Simulation summary

Formula  System  Method  Remark  ⁶⁷Zn NMR quadrupolar coupling parameter C_Q [MHz]
amorphous-phase InGaZnO₄  Zn atom (bonded to 4 O; 2.56 Å from the defect) at interstitial H (charge -1; as H on metal; nearest metals Zn at 1.7 Å, In at 1.9 Å, Zn at 2.6 Å, Zn at 3.4 Å and Ga at 3.4 Å)  HSE06 on r²SCAN geometries  such values missed their lab check; a learned potential made the glass; usually not the lowest form at this charge  -20.3